DFT results

crystal  case  theory  remark  Si 2p3/2 binding energy (referenced to the vacuum level of the adsorbate-free surface, calibrated to one measured line) [eV]  ΔBE(Si 2p3/2) vs. the substrate peak [eV]
2×1-reconstructed Si(100) slab with both atoms of every dimer singly F-terminated  Si atom (in H2ISi; bonded to 2 H and I, and to F of the surface) of reacted SiH2I2 (split into FH2ISi (with F from the slab, with no bond to the surface) and I (on Si)), surface coverage 0.85 nm⁻²  PBEsol ΔSCF on r2SCAN+rVV10 geometries  its lab check passed, but had no case like this; other products may be lower  107.78  2.15